DFT results

HSE06 predicts that FeNiGa2 [P4/mmm] has a DOS near E_F (about ±0.4 eV) of 0.177 states/eV per atom.
r2SCAN+SOC gives NiIn6 [P4/mmm] a DOS near E_F (about ±0.4 eV) of 0.480 states/eV per atom.
PBEsol gives P substituting for Cu in Cu3AsS4 [P-43m] (1 in 12) a DOS near E_F (about ±0.4 eV) of 0.338 states/eV per atom.
PBEsol gives a substitutional Ni impurity at the Au site (Ni_Au) in PdAu2In [P4/mmm] (1 in every 16 substituted) a DOS near E_F (about ±0.4 eV) of 0.414 states/eV per atom.
PBEsol gives NbAu2 [I4/mmm] a DOS near E_F (about ±0.4 eV) of 0.675 states/eV per atom.
HISS gives a substitutional Sn impurity at the Nb site (Sn_Nb) in A15 Nb3Si [Pm-3n] (1 in every 24 substituted) a DOS near E_F (about ±0.4 eV) of 0.584 states/eV per atom.
LDA predicts that TiAl3 [I4/mmm] has a DOS near E_F (about ±0.4 eV) of 0.391 states/eV per atom.
WC gives a substitutional Au impurity at the Ti site (Au_Ti) in L12 TiPt3 (x_Au = 25%) a DOS near E_F (about ±0.4 eV) of 0.603 states/eV per atom.
BEEF-vdW predicts that Mg2HfCu9 [R-3m] has a DOS near E_F (about ±0.4 eV) of 0.484 states/eV per atom.
optB88-vdW gives a substitutional As impurity at the Se site (As_Se) (site 2 of 4) in Ta3RuSe8 [Cm] (1 in every 16 substituted) a DOS near E_F (about ±0.4 eV) of 0.459 states/eV per atom.
LDA predicts that Ru2NiAl2 [I4mm] has a DOS near E_F (about ±0.4 eV) of 1.078 states/eV per atom.
r2SCAN+SOC predicts that La3ZnO6 [Cmc21] has a DOS near E_F (about ±0.4 eV) of 0.886 states/eV per atom.
HSE06 gives a neutral Al self-interstitial (Al_i) in Sc12TiAl3 [P4/mmm] (simulation box of 32 atoms) a DOS near E_F (about ±0.4 eV) of 0.891 states/eV per atom.
r2SCAN gives a substitutional In impurity at the Bi site (In_Bi) (next to 8 Bi and 4 Sr) in ordered Sr0.5Ca0.5Bi3 [P4/mmm] (1 in every 24 substituted) (remark: doubtful) a DOS near E_F (about ±0.4 eV) of 0.494 states/eV per atom.
BEEF-vdW predicts that a neutral Ti vacancy (V_Ti) (6-fold site) in Ti7Al6 [R-3m] (simulation box of 52 atoms) has a DOS near E_F (about ±0.4 eV) of 0.872 states/eV per atom.
r2SCAN predicts that a neutral Ga vacancy (V_Ga) in ZrRuCoGa [F-43m] (simulation box of 32 atoms) has a DOS near E_F (about ±0.4 eV) of 0.454 states/eV per atom.